[r2SCAN+rVV10] a single O adatom on bare InP(110) (remark: not checked against measurements): atomic adsorption energy with respect to the isolated atom (negative means binding) = -4.541 eV
[dielectric-dependent r2SCAN hybrid on r2SCAN geometries] GaAs (space group F-43m), As-site Se impurity at the Lomer edge dislocation with Ga core, Burgers vector 1/2⟨110⟩, line along ⟨110⟩, glide plane (001), core structure: 5/7 ring, one defect per 16.0 Å of line (remark: the same calculation in r2SCAN missed its lab check in Si; includes the potential of a charged line, which depends on the cell; the crystal between the cell's cores is strongly sheared): defect–dislocation binding energy for q = +1, positive for attraction = 0.86 eV
[PBEsol on rescaled r2SCAN geometries] Cu (space group Fm-3m), Mn-O pair (Mn on Cu's site and interstitial O), 108-site supercell, 1.90 Å apart, sharing 4 host neighbours, O beside 5 Cu (remark: not checked against measurements): E_b (positive if bound) = 0.531 eV
[HSE06 on r2SCAN geometries] amorphous indium gallium zinc oxide with an atomic ratio of In:Ga:Zn = 4:1:1, In atom (neighbours O at 2.16, 2.22, 2.27, 2.32 and 2.49 Å; H at 1.78 Å; nearest metal Zn at 3.15 Å; 1.78 Å from the defect) at two interstitial H from a split H2 (charge 0; as one H on metal and a hydroxyl; the metals nearest to either H are In at 1.8 Å, In at 2.6 Å, In at 2.6 Å, In at 2.6 Å and In at 2.7 Å) (remark: such values missed their lab check, which had only other elements; a learned potential made the glass): QCC C_Q for In-115 = -371 MHz, EFG tensor asymmetry = 0.35
[r2SCAN on HSE06 geometries] tetragonal GeO2, substitutional W on the Ge site, charge +1, spin 1/2, about D2h symmetry, nucleus: W with 6 O at 1.92 to 1.94 Å, part of the defect and with the most spin: spin density integrated over the atom's Voronoi cell = 0.733 electrons
[HSE06] cubic Y2O3 (space group Ia-3), substitutional Ni on the Y site, Y site surrounded by 6 O atoms averaging 2.28 Å away, m_tot(q = -1) = 2 μB, m_tot(q = -2) = 1 μB, q = -1 not in its ground-state configuration (remark: one vibration describes it poorly; such values missed their lab check): electron–phonon coupling strength (Huang–Rhys factor) in charge state -1, from the geometry of charge state -2 = 76, effective vibrational energy ħΩ of the charge -1 state along the -1/-2 configuration coordinate = 18 meV, electron–phonon coupling strength (Huang–Rhys factor) in charge state -2, from the geometry of charge state -1 = 69, effective vibrational energy ħΩ of the charge -2 state along the -1/-2 configuration coordinate = 21 meV
[HSE06 on r2SCAN geometries] amorphous Ga-Zn oxide (Ga:Zn = 5:1), O atom (bonded to 3 Ga; 3.15 Å from the defect) at an O vacancy (charge +2; the missing O was bonded to 3 Ga; nearest metals Ga at 2.1 Å, Ga at 2.6 Å, Ga at 2.7 Å, Ga at 2.9 Å and Ga at 3.8 Å) (remark: such values missed their lab check; a learned potential made the glass; includes a lasting rearrangement of the glass): ¹⁷O quadrupole coupling constant (C_Q) = 4.56 MHz
[r2SCAN ΔSCF on r2SCAN+rVV10 geometries] fluorinated wurtzite ZnO(10-10) slab, 11.9 F per nm², Si atom (in Cl2HSi; bonded to H and 2 Cl, and to O of the surface) of reacted SiHCl3 (split into Cl2HSi (on O) and Cl (on Zn)), coverage 0.75 × 10¹⁴ cm⁻² (remark: its lab check passed, but had no case like this; the surface is metastable, as it has a lower form; other products may be lower): binding energy E_b of the silicon 2p3/2 level with respect to the vacuum level of the surface without adsorbates (calibrated to one measured line) = 109.50 eV
[r2SCAN on HSE06 geometries] α-Al2O3 (space group R-3c), substitutional Hf on the Al site neighboring an O-site vacancy, charge -2, spin 1/2, about C1 symmetry, nucleus: Al with 6 O at 1.79 to 2.00 Å, 3.0 Å from the atom with the most spin: spin density integrated over the atom's Voronoi cell = 0.005 electrons
[r2SCAN+rVV10] unsupported 8-cation-layer (011) slab cleaved from ferroelectric o-Hf0.5Zr0.5O2 (Pca21), polar axis c, Hf and Zr in alternate planes, with 1 × (O added as a peroxide) on each face per 37 Å² cell, faces named by its polarization as cut (remark: not checked against measurements; the film left that phase as it relaxed, and what it became depends on the search): ⟨q_Bader⟩ of cations in cation layer 7 (numbered from the surface that P points to) = 2.65 e, ⟨q_Bader⟩ of cations in cation layer 8 (numbered from the surface that P points to) = 2.61 e
[rev-vdW-DF2] uncovered (111) face of iridium, band of the symmetric C-H stretch of CH3 bonded to Pt (2 modes per cell) at the reacting site after the step Pt(MeCp)Me3 → Pt(MeCp)Me2* + Me*, simulation cell of 1.0 nm² (remark: other bonds also changed, which the equation doesn't show; the product may have lower forms): average length of the bonds undergoing the stretching vibration = 1.101 angstrom
[r2SCAN+rVV10] single Cl adatom on a MoSe2 monolayer: shortest adatom–Se bond length at the saddle point of the hop with the lowest activation energy = 3.02 angstrom, saddle-point height over the outermost atom of the clean surface, lowest-energy hopping path = 2.42 angstrom, Bader charge at the transition state for the most favourable hop = -0.45 e, abs(μ_spin) on the adatom (Hirshfeld, easiest-hop saddle) = 0.37 μB
[DD-r2SCAN] Si, substitutional Au neighboring substitutional Sn, total magnetic moment 1 μB for q = 0 and 0 μB for q = -1 (remark: such values missed their lab check): vertical PL energy, conduction band electron captured by the defect at q = 0 = 0.25 eV, vertical absorption energy for exciting an electron from the defect at charge -1 to the conduction band = 0.52 eV, vertical transition energy for radiative hole capture, initial charge state -1 = 0.63 eV, vertical optical ionization energy, hole to the valence band, initial charge state 0 = 0.90 eV
[transition-state theory on RPBE//r2SCAN+rVV10] hydroxylated β-Ga2O3(010), with 5.8 terminal OH and 5.8 bridging OH per nm², reaction O-H* + AlMe3 → O-AlMe2* + CH4 (first ligand exchange), 1.37 nm² cell (remark: r2SCAN+rVV10 missed its lab check on barriers): log10 of the rate coefficient in s⁻¹ for crossing the barrier out of the adsorbed state at 100 °C = 7.3, log10 of the rate coefficient in s⁻¹ for crossing the barrier out of the adsorbed state at 200 °C = 8.6, log10 of the rate coefficient in s⁻¹ for crossing the barrier out of the adsorbed state at 300 °C = 9.4, log10 of the rate coefficient in s⁻¹ for crossing the barrier out of the adsorbed state at 400 °C = 9.9
[HSE06 on r2SCAN+rVV10 geometries] polar orthorhombic (Pca21) HfO2 with Sc on 6.25% of the cation sites and compensating vacancies on 1.56% of the O sites, (111) film at +2% biaxial strain, one quasi-random Hf30Sc2O63 cell, lowest unconstrained path found for polarization reversal in 32 formula units: calculated energy gap (at the transition state) = 5.44 eV
[HISS] Al vacancy near the interface of SiO2 on the polar faces of Al0.25Ga0.75N, Al0.25Ga0.75N side of interface 1 (metal face (0001), against SiO2), 3.1 Å deep, coordinated by 4 N (remark: one site in one model; a metastable level in HSE06; a broken-symmetry spin state; the same calculation in HSE06 missed its lab check): thermodynamic charge transition level ε(+1/0) referenced to the Al0.25Ga0.75N valence band maximum = 1.28 eV
[LAK ΔSCF on r2SCAN geometries] amorphous indium gallium zinc oxide with an atomic ratio of In:Ga:Zn = 3:2:1, In atom (with a share of the trapped electrons; neighbours O at 2.15, 2.24 and 2.32 Å; nearest metal Ga at 2.67 Å; 4.01 Å from the defect) at interstitial H (charge -1; as a hydroxyl; nearest metals Ga at 2.4 Å, In at 2.7 Å, Ga at 2.8 Å, Ga at 3.0 Å and Ga at 3.0 Å) (remark: not checked against measurements; a learned potential made the glass; metals trap two of the electrons, and in HSE06 such forms are almost never as stable as charge +1; without the cell's charged background, about 0.2 eV higher per unit of positive charge): core-electron binding energy shift ΔCEBE of In 3d from the In mean in the defect-free film = -0.31 eV
[transition-state theory on HSE06-D3(BJ)//r2SCAN+rVV10 with a CCSD(T) cluster correction] α-cristobalite SiO2(101) surface with 4.9 single silanols/nm², etch step (*O)3Si(CH3) + H2O(g) → (*O)2Si(CH3)(OH) + *OH (H2O breaking the Si-O back bond), in-plane cell area of 1.63 nm² (remark: r2SCAN+rVV10 missed its lab check on barriers): common logarithm of the rate coefficient in s⁻¹ for crossing the barrier from the adsorbed state at 25 °C = -26.1, common logarithm of the rate coefficient in s⁻¹ for crossing the barrier from the adsorbed state at 250 °C = -9.6, common logarithm of the rate coefficient in s⁻¹ for crossing the barrier from the adsorbed state at 600 °C = -0.9
[r²SCAN] a-In-Ga-O (cation ratio In:Ga = 1:5), In atom (bonded to 6 O; 3.48 Å from the defect) at interstitial H (charge +1; as a hydroxyl; nearest metals Ga at 2.4 Å, Ga at 2.5 Å, Ga at 2.7 Å, Ga at 2.7 Å and In at 3.5 Å) (remark: not checked against measurements; a learned potential made the glass; includes a lasting rearrangement of the glass; without the cell's charged background, about 0.2 eV higher per unit of positive charge; with the core hole its sign may differ): initial-state In 1s core-level binding energy shift relative to the In average in the defect-free film = -0.06 eV, initial-state In 1s core-level shift (CLS) from the same atom's binding energy in the pristine structure = 0.04 eV
[r2SCAN with a full core hole] a-Ga-Zn-O (cation ratio Ga:Zn = 2:1), O atom (neighbours Ga at 1.83 Å (which has 4 O), Zn at 1.93 Å (4 O), Ga at 2.10 Å (5 O)), pristine, quenched model 6, 1 eV broadening, energies calibrated against the measured ZnO peak (remark: not checked against measurements; a learned potential made the glass): oxygen K-edge photoabsorption cross section at peak 1 of 3 = 1.00 Mb, absolute height of the 2nd of 3 peaks in the oxygen K-edge absorption spectrum = 0.94 Mb, maximum cross-section of the 3rd of 3 peaks in the O K-edge absorption spectrum = 0.46 Mb
[binary-encounter-Bethe (BEB) theory on G0W0 levels//ωB97X-D3(BJ)] gaseous NH, name: imidogen (remark: not checked against measurements): electron collisional ionisation rate coefficient in a Maxwellian plasma with kT_e = 2 eV = 1.6e-17 m³/s, electron collisional ionisation rate coefficient in a Maxwellian plasma with kT_e = 3 eV = 2.1e-16 m³/s, electron collisional ionisation rate coefficient in a Maxwellian plasma with kT_e = 5 eV = 1.9e-15 m³/s, electron collisional ionisation rate coefficient in a Maxwellian plasma with kT_e = 10 eV = 1.2e-14 m³/s
[r²SCAN] Ti (space group P63/mmc), vacancy-mediated migration of Ir, substituting for Ti, as a complex with a vacant Ti site: magnetic moment of Ir at the transition state = 0 μB, relaxation volume at the saddle point = -12.8 Å^3, shortest Ir-Ti interatomic distance at the saddle point = 2.38 angstrom
[HSE06 (relaxed in HSE06)] a-InGaZnO (In:Ga:Zn = 3:1:1) with one O atom replaced by Cl, at E_F = E_CBM, against ½Cl2 and ½O2 (remark: a learned potential made the glass; not checked against measurements; some sites trap no further electrons): std. dev. of formation energy over sites, q = +1 = 0.72 eV
[HSE06 ΔSCF on r2SCAN+rVV10 geometries] clean monoclinic ZrO2(-111) slab, Co atom (bonded to 7 C, and to Zr of the surface) of intact adsorbed CoCp(CO)2, coverage 0.75 × 10¹⁴ cm⁻² (remark: not checked against measurements; less sure, as electrons probably drifted into a level that the hole pulls down; less sure for a transition metal in a compound): core-level cobalt 2p3/2 binding-energy shift relative to Co bonded to 7 C in gaseous CoCp(CO)2 = -1.30 eV
[rev-vdW-DF2] dissociation SiH3N(CH3)2* → SiH2N(CH3)2* + H* on the mixed Ru/Si-terminated RuSi(110) surface (CsCl structure) precovered with 2.1 tmm per nm², 0.97 nm² cell, tmm: trimethylenemethane (remark: this method missed its lab check on clean surfaces' barriers; an adsorbed state may be short-lived; it may split as it lands): activation energy from the adsorbed reactant = 0.34 eV
[r2SCAN with half a core hole] amorphous Ga-Zn oxide (Ga:Zn = 1:5), O atom (neighbours Zn at 1.91 Å (which has 4 O), Zn at 1.97 Å (4 O), Zn at 1.99 Å (4 O), Zn at 2.05 Å (5 O)), defect-free, quenched sample 1, 1 eV broadening, energy scale calibrated to ZnO's measured peak (remark: not checked against measurements; a learned potential made the glass): oxygen K-edge photoabsorption cross section at peak 1 of 2 = 0.84 Mb, absolute height of the 2nd of 2 peaks in the oxygen K-edge absorption spectrum = 1.34 Mb
[ωB97M-V/SMD//B3LYP-D4] Si–O scission (cluster: Si(CH3)(OH)2-OSiH3, model for: low-k OSG, etchant: aq. HF2⁻), no added explicit water, 1 mol L⁻¹ etchant, associative reaction path (remark: this method missed its lab check; with so few waters the barrier may be far off): gas-phase electronic term ΔE‡_gas of the Gibbs energy of activation at 25 °C = 42.1 kJ mol⁻¹, continuum solvation contribution to the Gibbs energy of activation at 25 °C = -5.0 kJ mol⁻¹, zero-point vibrational energy (ZPVE) contribution to the Gibbs energy of activation at 25 °C = 3.0 kJ mol⁻¹, finite-temperature enthalpy correction to the Gibbs free energy barrier (without ZPVE) at 25 °C = -1.1 kJ mol⁻¹, entropic contribution (−TΔS‡) to the Gibbs free energy of activation at 25 °C = 3.8 kJ mol⁻¹
[rev-vdW-DF2 on r2SCAN+rVV10 geometries] a-Si:H with 10 at.% H (H12Si108 model), reaction Si-H + HBr → Si-Br + H2 of one molecule with one Si-H bond, one typical site, bond length 1.5 Å, first shell of attacked Si: H 1.50 Å, Si 2.38 Å, Si 2.39 Å, Si 2.41 Å, first shell of leaving H: 1 Si (remark: barely checked against measurements; a learned potential made the glass; some cells of the glass have a lower form; probably about 0.2 eV too low, to judge by coupled cluster on molecules): transition state energy E_TS (referenced to the free gas and pristine glass) = 1.07 eV
[r2SCAN+rVV10] 2-atom tungsten nucleus on the graphene surface, unreacted with the surface (remark: this method missed its lab check): flat-lying to heaped or upright conversion energy = 0.03 eV
[r2SCAN+rVV10] heterobilayer of HfSSe atop HfS2 obtained from AbC CbA stacking by shifting the upper layer 1/6 of the cell's long diagonal, S-Hf-Se from the bottom, lateral sites named A, B, C from below, anions in upper case, cations in lower case, layers strained to a common in-plane lattice, AbC AcB at 1/3 (remark: not checked against measurements): energy difference relative to the AbC AcB stacking configuration = 37.17 meV per unit cell, vertical separation between the closest atomic planes of neighboring layers = 3.372 angstrom, potential step ΔV (upper minus lower vacuum) = -28.3 mV
[HSE06 + a hydrogenic model with r2SCAN's band mass] luzonite-type Ga0.75Al0.25As, substitutional Ge on the Al site, atomically ordered alloy (remark: this method missed its lab check): (1+/0) thermodynamic transition level above the valence band edge = 1.67 eV, (1+/0) thermodynamic transition level below the conduction band edge = 0.00 eV
[rev-vdW-DF2] reaction TiCpCl3* → TiCpCl2* + Cl* on Al-terminated γ-TiAl(110) precovered with 19.0 Ti per nm², A = 1.37 nm² (remark: the surface itself rearranges; the layer rearranges into a lower form than its reference): Ti-Cl bond length in the transition state (breaking bond) = 2.94 angstrom, TS imaginary mode frequency with a frozen slab (absolute value) = 92 cm⁻¹, ZPVE correction to the forward barrier height = -0.02 eV